the Σ17 (530)[001] symmetric tilt grain boundary in bcc W was studied in DFT (r2SCAN), where its minimum W-W distance equals 2.49 Å.